Computed values

formula & space group & functional & result \\
\hline
KHg$_2$Np$_3$Cl$_{12}$ & C2/m & r²SCAN+U & shortest Np–Cl distance 2.53 Å; shortest K–Cl distance 3.04 Å; NN Hg–Hg separation 3.32 Å \\
Mg$_5$Pd$_4$Cu & P4/mmm & DFT-r2SCAN & formation energy from the elements -0.6 eV/atom \\